DFT results

Q: What does scalar-relativistic ωB97M-V give for an isolated neutral Se–Hg atom pair (lowest-lying state found, measured from the free-atom dissociation limit) (remark: not checked against measurements)?
A: The E_int at R = 0.8 Å is 596.5 eV, the E_int at R = 0.9 Å is 366.5 eV, the E_int at R = 1 Å is 226.6 eV, the E_int at R = 1.1 Å is 141.5 eV, the E_int at R = 1.2 Å is 89.47 eV and the E_int at R = 1.3 Å is 57.03 eV.

Task: estimate the scalar-relativistic ωB97M-V result for an isolated neutral Cr–Nb atom pair (lowest-lying state found, measured from the free-atom dissociation limit) (remark: not checked against measurements).
Answer: E_int at R = 1.2 Å 30.73 eV, E_int at R = 1.3 Å 16.22 eV, E_int at R = 1.4 Å 7.820 eV, E_int at R = 1.5 Å 3.324 eV, E_int at R = 1.6 Å 1.283 eV and E_int at R = 1.8 Å -0.613 eV

Q: What does scalar-relativistic Hartree-Fock give for an isolated neutral Cr–Cu atom pair (lowest-lying state found, measured from the free-atom dissociation limit) (remark: not checked against measurements)?
A: The E_int at R = 0.6 Å is 595.1 eV, the E_int at R = 0.7 Å is 334.4 eV, the E_int at R = 0.8 Å is 200.4 eV, the E_int at R = 0.9 Å is 125.1 eV, the E_int at R = 1 Å is 80.01 eV and the E_int at R = 1.1 Å is 52.41 eV.

Task: estimate the scalar-relativistic LDA result for an isolated neutral Ar–Rb atom pair (lowest-lying state found, measured from the free-atom dissociation limit) (remark: not checked against measurements).
Answer: E_int at R = 0.5 Å 1259.5 eV, E_int at R = 0.6 Å 721.9 eV, E_int at R = 0.7 Å 453.7 eV, E_int at R = 0.8 Å 300.4 eV, E_int at R = 0.9 Å 202.5 eV and E_int at R = 1 Å 136.7 eV

Q: What does scalar-relativistic PBE0 give for an isolated neutral Mg–Cs atom pair (lowest-lying state found, measured from the free-atom dissociation limit) (remark: not checked against measurements)?
A: The E_int at R = 1.8 Å is 10.67 eV, the E_int at R = 2 Å is 6.273 eV, the E_int at R = 2.2 Å is 3.865 eV, the E_int at R = 2.4 Å is 2.452 eV, the E_int at R = 2.6 Å is 1.575 eV and the E_int at R = 2.8 Å is 1.022 eV.

Q: What does scalar-relativistic MP2 give for an isolated pair of neutral Mn atoms (lowest electronic state found, relative to the separate atoms) (remark: not checked against measurements)?
A: The E_int at R = 0.6 Å is 536.3 eV, the E_int at R = 0.7 Å is 283.8 eV, the E_int at R = 0.8 Å is 157.8 eV, the E_int at R = 0.9 Å is 88.57 eV and the E_int at R = 2.2 Å is 1.659 eV.

Task: estimate the scalar-relativistic LDA result for an isolated neutral Be–Kr atom pair (lowest-lying state found, measured from the free-atom dissociation limit) (remark: not checked against measurements).
Answer: E_int at R = 0.35 Å 895.7 eV, E_int at R = 0.4 Å 650.5 eV, E_int at R = 0.45 Å 476.7 eV, E_int at R = 0.5 Å 355.0 eV, E_int at R = 0.6 Å 208.8 eV and E_int at R = 0.7 Å 132.0 eV

Task: estimate the scalar-relativistic LDA result for the isolated neutral Nb–Nb diatomic system (lowest-lying state found, measured from the free-atom dissociation limit) (remark: not checked against measurements).
Answer: E_int at R = 1.3 Å 33.49 eV, E_int at R = 1.4 Å 16.49 eV, E_int at R = 1.5 Å 6.080 eV, E_int at R = 1.6 Å -0.045 eV, E_int at R = 1.8 Å -5.295 eV and E_int at R = 2 Å -6.447 eV

Q: What does scalar-relativistic ωB97M-V give for an isolated pair of neutral Os atoms (lowest electronic state found, relative to the separate atoms) (remark: not checked against measurements; lacks spin-orbit coupling, which matters here)?
A: The E_int at R = 1.8 Å is 0.419 eV and the E_int at R = 2 Å is -1.529 eV.

Q: What does scalar-relativistic MP2 give for an isolated pair of neutral H and Cl atoms (lowest electronic state found, relative to the separate atoms) (remark: not checked against measurements)?
A: The E_int at R = 0.6 Å is 31.03 eV, the E_int at R = 0.7 Å is 14.79 eV, the E_int at R = 0.8 Å is 5.524 eV, the E_int at R = 0.9 Å is 0.306 eV, the E_int at R = 1 Å is -2.529 eV and the E_int at R = 1.1 Å is -3.949 eV.

Q: What does scalar-relativistic LDA give for an isolated neutral B–Sr atom pair (lowest-lying state found, measured from the free-atom dissociation limit) (remark: not checked against measurements)?
A: The E_int at R = 0.4 Å is 822.6 eV, the E_int at R = 0.45 Å is 597.3 eV, the E_int at R = 0.5 Å is 444.1 eV, the E_int at R = 0.6 Å is 262.4 eV, the E_int at R = 0.7 Å is 164.6 eV and the E_int at R = 0.8 Å is 104.6 eV.

Task: estimate the scalar-relativistic MP2 result for an isolated neutral N–Sr atom pair (lowest-lying state found, measured from the free-atom dissociation limit) (remark: not checked against measurements; less sure, as one determinant describes the pair poorly).
Answer: E_int at R = 1 Å 42.68 eV

Q: What does scalar-relativistic MP2 give for an isolated neutral P–Mn atom pair (lowest-lying state found, measured from the free-atom dissociation limit) (remark: not checked against measurements)?
A: The E_int at R = 0.2 Å is 7227.3 eV, the E_int at R = 0.25 Å is 4629.2 eV, the E_int at R = 0.3 Å is 3036.6 eV, the E_int at R = 0.35 Å is 2055.9 eV, the E_int at R = 0.4 Å is 1444.5 eV and the E_int at R = 0.45 Å is 1045.6 eV.

Task: estimate the scalar-relativistic Hartree-Fock result for an isolated pair of neutral Br and Bi atoms (lowest electronic state found, relative to the separate atoms) (remark: not checked against measurements).
Answer: E_int at R = 0.8 Å 678.4 eV, E_int at R = 0.9 Å 421.4 eV and E_int at R = 1 Å 267.6 eV

Q: What does scalar-relativistic LDA give for an isolated pair of neutral N and Cs atoms (lowest electronic state found, relative to the separate atoms) (remark: not checked against measurements)?
A: The E_int at R = 1.1 Å is 39.68 eV, the E_int at R = 1.2 Å is 23.12 eV, the E_int at R = 1.3 Å is 13.00 eV, the E_int at R = 1.4 Å is 6.896 eV, the E_int at R = 1.5 Å is 3.269 eV and the E_int at R = 1.6 Å is 1.166 eV.

Q: What does scalar-relativistic Hartree-Fock give for an isolated neutral Sn–W atom pair (lowest-lying state found, measured from the free-atom dissociation limit) (remark: not checked against measurements; lacks spin-orbit coupling, which matters here)?
A: The E_int at R = 1.1 Å is 189.2 eV, the E_int at R = 1.2 Å is 126.4 eV, the E_int at R = 1.3 Å is 85.21 eV, the E_int at R = 1.4 Å is 57.96 eV, the E_int at R = 1.5 Å is 39.19 eV and the E_int at R = 1.6 Å is 26.35 eV.

Q: What does scalar-relativistic LDA give for an isolated pair of neutral C and O atoms (lowest electronic state found, relative to the separate atoms) (remark: not checked against measurements)?
A: The E_int at R = 0.6 Å is 60.62 eV, the E_int at R = 0.7 Å is 21.92 eV, the E_int at R = 0.8 Å is 2.134 eV, the E_int at R = 0.9 Å is -7.480 eV and the E_int at R = 1 Å is -11.64 eV.

Task: estimate the scalar-relativistic Hartree-Fock result for an isolated neutral Mg–Al atom pair (lowest-lying state found, measured from the free-atom dissociation limit) (remark: not checked against measurements).
Answer: E_int at R = 0.35 Å 1043.1 eV, E_int at R = 0.4 Å 755.6 eV, E_int at R = 0.45 Å 571.3 eV, E_int at R = 0.5 Å 449.9 eV, E_int at R = 0.6 Å 285.5 eV and E_int at R = 0.7 Å 167.2 eV

Task: estimate the scalar-relativistic r2SCAN result for an isolated neutral Sn–Ir atom pair (lowest-lying state found, measured from the free-atom dissociation limit) (remark: not checked against measurements; lacks spin-orbit coupling, which matters here).
Answer: E_int at R = 1.8 Å 4.835 eV, E_int at R = 2 Å -1.406 eV and E_int at R = 2.2 Å -3.624 eV

Task: estimate the scalar-relativistic CCSD(T) result for an isolated neutral V–Cd atom pair (lowest-lying state found, measured from the free-atom dissociation limit) (remark: not checked against measurements).
Answer: E_int at R = 2.2 Å 1.213 eV, E_int at R = 2.4 Å 0.407 eV and E_int at R = 2.6 Å 0.087 eV

Q: What does scalar-relativistic CCSD(T) give for an isolated neutral N–Fe atom pair (lowest-lying state found, measured from the free-atom dissociation limit) (remark: not checked against measurements)?
A: The E_int at R = 0.4 Å is 747.4 eV, the E_int at R = 0.45 Å is 539.0 eV, the E_int at R = 0.5 Å is 386.8 eV, the E_int at R = 0.6 Å is 196.0 eV, the E_int at R = 0.7 Å is 101.4 eV and the E_int at R = 0.8 Å is 53.93 eV.

Q: What does scalar-relativistic r2SCAN give for an isolated neutral Rh–La atom pair (lowest-lying state found, measured from the free-atom dissociation limit) (remark: not checked against measurements; r2SCAN's free La atom has a configuration that isn't the lowest in CCSD(T))?
A: The E_int at R = 1.1 Å is 152.6 eV, the E_int at R = 1.2 Å is 90.93 eV, the E_int at R = 1.3 Å is 53.14 eV, the E_int at R = 1.4 Å is 29.74 eV, the E_int at R = 1.5 Å is 15.12 eV and the E_int at R = 1.6 Å is 5.990 eV.

Task: estimate the scalar-relativistic PBE0 result for an isolated neutral H–Os atom pair (lowest-lying state found, measured from the free-atom dissociation limit) (remark: not checked against measurements).
Answer: E_int at R = 0.07 Å 8261.0 eV, E_int at R = 0.1 Å 4703.8 eV, E_int at R = 0.125 Å 3219.3 eV, E_int at R = 0.15 Å 2303.8 eV, E_int at R = 0.2 Å 1279.8 eV and E_int at R = 0.25 Å 777.6 eV

Q: What does scalar-relativistic CCSD(T) give for an isolated neutral Rb–Cs atom pair (lowest-lying state found, measured from the free-atom dissociation limit) (remark: not checked against measurements)?
A: The E_int at R = 0.9 Å is 404.0 eV, the E_int at R = 1 Å is 275.1 eV, the E_int at R = 1.1 Å is 193.7 eV, the E_int at R = 1.2 Å is 138.7 eV, the E_int at R = 1.3 Å is 100.1 eV and the E_int at R = 1.4 Å is 73.36 eV.

Task: estimate the scalar-relativistic MP2 result for an isolated neutral Fe–Ir atom pair (lowest-lying state found, measured from the free-atom dissociation limit) (remark: not checked against measurements).
Answer: E_int at R = 0.3 Å 10922.6 eV, E_int at R = 0.35 Å 7224.6 eV and E_int at R = 0.9 Å 234.0 eV

Q: What does scalar-relativistic r2SCAN give for an isolated pair of neutral Sr and Bi atoms (lowest electronic state found, relative to the separate atoms) (remark: not checked against measurements; lacks spin-orbit coupling, which matters here)?
A: The E_int at R = 1.1 Å is 196.9 eV, the E_int at R = 1.2 Å is 134.1 eV, the E_int at R = 1.3 Å is 92.84 eV, the E_int at R = 1.4 Å is 64.55 eV, the E_int at R = 1.5 Å is 44.99 eV and the E_int at R = 1.6 Å is 31.39 eV.

Q: What does scalar-relativistic Hartree-Fock give for an isolated neutral Mo–Cs atom pair (lowest-lying state found, measured from the free-atom dissociation limit) (remark: not checked against measurements)?
A: The E_int at R = 0.8 Å is 668.6 eV, the E_int at R = 0.9 Å is 432.3 eV, the E_int at R = 1 Å is 287.9 eV, the E_int at R = 1.1 Å is 194.6 eV, the E_int at R = 1.2 Å is 133.4 eV and the E_int at R = 1.3 Å is 92.00 eV.

Q: What does scalar-relativistic MP2 give for an isolated neutral Be–In atom pair (lowest-lying state found, measured from the free-atom dissociation limit) (remark: not checked against measurements)?
A: The E_int at R = 0.9 Å is 61.96 eV, the E_int at R = 1 Å is 40.41 eV, the E_int at R = 1.1 Å is 27.13 eV, the E_int at R = 1.2 Å is 18.56 eV, the E_int at R = 1.3 Å is 12.81 eV and the E_int at R = 1.4 Å is 8.847 eV.

Task: estimate the scalar-relativistic LDA result for an isolated pair of neutral Rb and La atoms (lowest electronic state found, relative to the separate atoms) (remark: not checked against measurements).
Answer: E_int at R = 0.35 Å 8078.2 eV, E_int at R = 0.4 Å 5515.7 eV, E_int at R = 0.45 Å 3927.8 eV, E_int at R = 0.5 Å 2901.3 eV, E_int at R = 0.6 Å 1679.9 eV and E_int at R = 0.7 Å 986.1 eV

Q: What does scalar-relativistic PBE0 give for an isolated pair of neutral Ba and Au atoms (lowest electronic state found, relative to the separate atoms) (remark: not checked against measurements)?
A: The E_int at R = 0.4 Å is 9194.1 eV, the E_int at R = 0.45 Å is 6438.2 eV, the E_int at R = 0.5 Å is 4662.8 eV, the E_int at R = 0.6 Å is 2593.6 eV, the E_int at R = 0.7 Å is 1496.8 eV and the E_int at R = 0.8 Å is 906.1 eV.

Task: estimate the scalar-relativistic Hartree-Fock result for an isolated neutral Ag–Ir atom pair (lowest-lying state found, measured from the free-atom dissociation limit) (remark: not checked against measurements).
Answer: E_int at R = 0.4 Å 8069.4 eV, E_int at R = 0.45 Å 5587.0 eV, E_int at R = 0.5 Å 3980.7 eV, E_int at R = 0.6 Å 2176.2 eV, E_int at R = 0.7 Å 1249.9 eV and E_int at R = 0.8 Å 729.3 eV

Task: estimate the scalar-relativistic LDA result for an isolated neutral O–Sr atom pair (lowest-lying state found, measured from the free-atom dissociation limit) (remark: not checked against measurements).
Answer: E_int at R = 0.15 Å 10067.2 eV, E_int at R = 0.2 Å 5874.7 eV, E_int at R = 0.25 Å 3766.9 eV, E_int at R = 0.3 Å 2486.4 eV, E_int at R = 0.35 Å 1693.8 eV and E_int at R = 0.4 Å 1190.7 eV